Calculated properties

PET-OMat-S (machine-learned potential) gives Cu2Ag2Zn in I4/mmm a lowest zone-center optical phonon frequency (negative if imaginary) of 85.29 cm^-1.

MACE-MPA-0 (machine-learned potential) predicts that SrInSiH in P3m1 has a lowest zone-center optical phonon frequency (negative if imaginary) of 107.5 cm^-1.

HSE06 hybrid DFT gives Cs2PtCl2Br2 in Pmm2 (-3% (001) biaxial strain, out-of-plane dimension fixed) a lowest zone-center optical phonon frequency (negative if imaginary) of 49.88 cm^-1.

SevenNet-l3i5 (machine-learned potential) predicts that WMo2 in Fd-3m (using the WCr2 cell parameters) has a lowest zone-center optical phonon frequency (negative if imaginary) of 107.6 cm^-1.